Simulation summary

According to DFT-HSE06, a Pd₂ZnIn(110) slab in Fm-3m, cubic (6.7 Å film) (remark: doubtful: it includes the strain energy of another functional's geometry) has a surface energy of 1.02 J/m2.
According to r2SCAN+SOC, an ε-Au₃In(001) slab (5.1 Å film) (remark: doubtful: it includes the strain energy of another functional's geometry) has a surface energy of 0.55 J/m2.
At the SevenNet-0+D3(BJ) (machine-learned potential) level, a Sr₂OTe(010) slab in Cmcm, orthorhombic (14.6 Å film) shows a surface energy of 0.50 J/m2.
At the DFT-r2SCAN level, a CaSn₂Bi₂(0001) slab in R-3m, rhombohedral (8.9 Å film) shows a surface energy of 0.25 J/m2.
At the DFT-HSE06 level, a Ni₂CuAl₂(11-20) slab in P3m1, trigonal (7.9 Å film) (remark: doubtful: it includes the strain energy of another functional's geometry) shows a surface energy of 1.58 J/m2.
At the DFT (LDA) level, the (010) surface of Sc4SbBi3 in P2/c (8.3 Å film) (remark: doubtful: it includes the strain energy of another functional's geometry) shows a surface energy of 1.10 J/m2.
At the DFT-PBEsol level, a MgZrNi₂Bi₂(110) slab in I-42d, tetragonal (6.6 Å film) shows a surface energy of 1.29 J/m2.
At the DFT-PBEsol level, the (110) surface of YHf4Ru5 in P4/mmm (4.6 Å film) shows a surface energy of 2.22 J/m2.
At the DFT-r2SCAN level, a magnesium orthogermanate(001) slab in Fddd, orthorhombic (8.1 Å film) shows a surface energy of 1.20 J/m2.
At the MACE-MPA-0 (machine-learned potential) level, a Ti₂WNi(110) slab in P4/mmm, tetragonal (8.8 Å film) shows a surface energy of 2.12 J/m2.
At the DFT-PBEsol level, an AuCu₄(110) slab in I4/m, tetragonal (8.3 Å film) shows a surface energy of 1.80 J/m2. In the lab, Cu0.8Au0.2 (alloy) shows a mean surface energy of 1.16 J/m² (1123 K).
According to DFT-r2SCAN, the (001) surface of scheelite-type BaWO4 in I41/a (12.5 Å film) has a surface energy of 0.45 J/m2.
At the DFT (LDA) level, a V₃Ru(110) slab in Fm-3m, cubic (10.4 Å film) (remark: doubtful: it includes the strain energy of another functional's geometry) shows a surface energy of 3.23 J/m2.
At the DFT-PBEsol level, a Sr₂Pt₂Al₃(100) slab in C2/m, monoclinic (9.7 Å film) shows a surface energy of 1.11 J/m2.
At the DFT-r2SCAN level, the (10-10) surface of Ni6Ge2Si in P-62m (5.6 Å film) (remark: doubtful: it includes the strain energy of another functional's geometry) shows a surface energy of 1.85 J/m2.
At the DFT-PBEsol level, the (11-20) surface of CsCaInBr6 in P312 (7.2 Å film) shows a surface energy of 0.13 J/m2.